DFT results

* non-crystalline SiOCN with 11 atom % H (represented by Si40O40N18C10H14), reaction Si-O + H2S → Si-SH + H-O of one molecule with one Si-O bond, at one 1.68 Å bond picked for a low product, with the attacked Si bonded to 2 O, 1 N and 1 C, and the leaving O to 2 Si at an angle of 153° to the bond, before the molecule comes: r²SCAN+rVV10 (remark: the glass is a bond-switching model) q_Bader(attacked Si) 3.04 e, leaving O Bader charge -1.63 e
* amorphous silicon nitride with excess silicon and 13 at.% incorporated H (SiN:H, simulated as Si52N56H16), reaction Si-H + NH3 → Si-NH2 + H2 of one molecule with one Si-H bond, at one 1.48 Å bond picked as typical, with the attacked Si bonded to H at 1.48, N at 1.75, N at 1.77 and Si at 2.41 Å, and the leaving H to 1 Si, before the molecule comes: r²SCAN+rVV10 (remark: the glass is a bond-switching model) q_Bader(attacked Si) 2.14 e, leaving H Bader charge -0.65 e
* amorphous hydrogenated silicon carbide (a-SiC:H) containing 42 at.% hydrogen (Si40C44H60 model), reaction Si-Si + CH3OH → Si-OCH3 + H-Si of one molecule with one Si-Si bond, at one 2.4 Å bond picked for a low transition state and for a low product, with the attacked Si bonded to 3 C and 1 Si, and the leaving Si to 3 C and 1 Si at angles of 96°, 101° and 118° to the bond, before the molecule comes: r²SCAN+rVV10 (remark: the glass is a bond-switching model) q_Bader(attacked Si) 2.12 e, leaving Si Bader charge 2.00 e
* amorphous SiO2 of low density, reaction Si-O + H2 → Si-H + H-O of one molecule with one Si-O bond, at one 1.61 Å bond picked as typical, with the attacked Si bonded to 4 O, and the leaving O to 2 Si at an angle of 146° to the bond, before the molecule comes: r²SCAN+rVV10 (remark: the glass is a bond-switching model) q_Bader(attacked Si) 3.26 e, leaving O Bader charge -1.63 e
* amorphous SiO2 with one OH group to six Si (modelled as Si36O75H6), reaction Si-OH + HBr → Si-Br + H2O of one molecule with one Si-OH bond, at one 1.61 Å bond picked as typical, with the attacked Si bonded to 4 O, and the leaving O to 1 H and 1 Si at an angle of 121° to the bond, before the molecule comes: r²SCAN+rVV10 (remark: the glass is a bond-switching model) q_Bader(attacked Si) 3.25 e, leaving O Bader charge -1.47 e
* carbon-bridged OSG (SiCOH) with bridging CH2:O = 1:3 (model Si32C16O48H32), reaction Si-O + H2S → Si-SH + H-O of one molecule with one Si-O bond, one 1.62 Å bond taken as typical, in a 136° Si–O–Si linkage with 4 O on the attacked Si and 2 Si on the leaving-group O, once the product has formed: r²SCAN+rVV10 (remark: the glass is a bond-switching model) q_Bader(attacked Si) 3.13 e, leaving O Bader charge -1.49 e, Bader charge on the S atom of the molecule -0.68 e, Bader charge on the transferred H atom 0.68 e
* porous carbon-doped oxide (SiCOH) with a methyl-to-silicon ratio of 2:3 (Si27C18O45H54 supercell), reaction Si-CH3 + HBr → Si-Br + CH4 of one molecule with one Si-CH3 bond, single Si–C bond (1.84 Å) selected for a low-lying transition state, with the Si under attack coordinated by 3 O + 1 C and the leaving C coordinated by 3 H + 1 Si, angles to the bond 111°, 111° and 112°, bare site before the molecule approaches: r²SCAN+rVV10 (remark: the glass is a bond-switching model) q_Bader(attacked Si) 3.16 e, leaving C Bader charge -0.78 e
* amorphous SiBCN with 8% H (modelled as Si28B24N54C8H10), reaction Si-C + CH3OH → Si-OCH3 + H-C of one molecule with one Si-C bond, at one 1.9 Å bond picked as typical, with the attacked Si bonded to 2 N and 2 C, and the leaving C to 2 B and 2 Si at angles of 95°, 115° and 130° to the bond, at the transition state: r²SCAN+rVV10 (remark: the glass is a bond-switching model; other bonds change too; the attacked bond doesn't fully break) q_Bader(attacked Si) 2.93 e, leaving C Bader charge -2.42 e, Bader charge on the O atom of the molecule -1.30 e, Bader charge on the transferred H atom 0.34 e